1. Mg-Ni-Rh-Al compound MgNiRhAl (space group F-43m, no. 216): r2SCAN states at the Fermi level 0.44 per eV per atom
2. Mg-Rh-Pd-In compound Mg3RhPd2In3 (space group P-62m, no. 189): r2SCAN states at the Fermi level 0.37 per eV per atom
3. Co-Zn-Sn compound Co2ZnSn (space group Fm-3m, no. 225): r2SCAN states at the Fermi level 0.40 per eV per atom
4. magnesium ruthenium platinum silicide Mg4RuPtSi2 (space group P-6m2, no. 187): r2SCAN states at the Fermi level 0.18 per eV per atom
5. magnesium rhodium germanide MgRhGe4 (space group I4/mcm, no. 140): r2SCAN states at the Fermi level 0.31 per eV per atom
6. strontium cerium bismuth oxide Sr2CeBiO6 (space group P21/c, no. 14): r2SCAN states at the Fermi level 0.41 per eV per atom
7. Pt5InSb (space group P4/mmm): r2SCAN states at the Fermi level 0.18 per eV per atom
8. Y4MgSe5 (space group I4/m): r2SCAN states at the Fermi level 0.40 per eV per atom
9. Y-Pd-Sn compound YPd12Sn3 (space group P4/mmm, no. 123): r2SCAN states at the Fermi level 0.13 per eV per atom
10. Y-Ag compound YAg5 (space group F-43m, no. 216): r2SCAN states at the Fermi level 0.55 per eV per atom
11. yttrium scandium indium oxide YSc2InO (space group P4/mmm, no. 123): r2SCAN states at the Fermi level 0.72 per eV per atom
12. lanthanum aluminum germanide La3Al2Ge2 (space group C2/m, no. 12): r2SCAN states at the Fermi level 0.51 per eV per atom
13. Zr-Zn-Al compound Zr2Zn3Al3 (space group Pmmm, no. 47): r2SCAN states at the Fermi level 0.28 per eV per atom
14. Ti-Zn-Al compound Ti2ZnAl3 (space group Cmmm, no. 65): r2SCAN states at the Fermi level 0.48 per eV per atom
15. Zn-In compound Zn7In6 (space group R-3m, no. 166): r2SCAN states at the Fermi level 0.32 per eV per atom
16. calcium lanthanum silicide CaLaSi4 (space group I-4m2, no. 119): r2SCAN states at the Fermi level 0.31 per eV per atom
17. Ho5Ni2In4 (space group Pbam): r2SCAN states at the Fermi level 0.60 per eV per atom
18. cerium americium oxide Ce4AmO9 (space group Imm2, no. 44): r²SCAN+U states at the Fermi level 0.59 per eV per atom
19. Sc-Ni-Ag compound ScNi2Ag (space group P4/mmm, no. 123): r2SCAN states at the Fermi level 0.28 per eV per atom
20. calcium palladium gold boride Ca3Pd9AuB2 (space group P-3m1, no. 164): r2SCAN states at the Fermi level 0.27 per eV per atom
21. Au-Bi compound Au2Bi3 (space group C2/c, no. 15): r²SCAN+rVV10 states at the Fermi level 0.43 per eV per atom
22. C1 Ge2 Mo2 Sc2 (space group C2/m, no. 12): r2SCAN states at the Fermi level 0.23 per eV per atom
23. Pd3Al7 (space group Im-3m): r2SCAN states at the Fermi level 0.25 per eV per atom
24. La-Ga-Bi compound La5GaBi2 (space group Pbam, no. 55): r²SCAN+rVV10 states at the Fermi level 0.83 per eV per atom
25. Zr4Ti3Co2 (space group C2/m): r2SCAN states at the Fermi level 0.92 per eV per atom
26. MgZr2 (space group R-3m): r2SCAN states at the Fermi level 0.45 per eV per atom
27. lithium iron chloride Li3Fe2Cl8 (space group C2/m, no. 12): r²SCAN+U states at the Fermi level 0.51 per eV per atom
28. Dy-Co-Ga compound DyCoGa (space group Pnma, no. 62): r2SCAN states at the Fermi level 0.61 per eV per atom
29. Heusler Rh2MnSn: r2SCAN states at the Fermi level 0.29 per eV per atom
30. CoMnN2 (space group I-42d): r2SCAN states at the Fermi level 0.27 per eV per atom
31. niobium aluminum phosphide Nb5AlP2 (space group I4/mcm, no. 140): r2SCAN states at the Fermi level 0.47 per eV per atom
32. Ti5MnCo4 (space group P4/mmm): r2SCAN states at the Fermi level 0.49 per eV per atom